Simulation summary

Al2GaP3 (No. 9)
functional: DFT-r2SCAN
remark: signs depend on the cell's orientation
piezoelectric charge coefficient d31: -0.2 pC/N
piezoelectric charge coefficient d32: -0.2 pC/N
piezoelectric charge coefficient d33: 0.4 pC/N
piezoelectric charge coefficient d35: 0.0 pC/N

Ir2Sb2ScTa (No. 31)
functional: DFT-r2SCAN
remark: signs depend on the cell's orientation
piezoelectric charge coefficient d15: 4.0 pC/N
piezoelectric charge coefficient d24: -3.8 pC/N
piezoelectric charge coefficient d31: 2.0 pC/N
piezoelectric charge coefficient d32: -2.0 pC/N
piezoelectric charge coefficient d33: 0.3 pC/N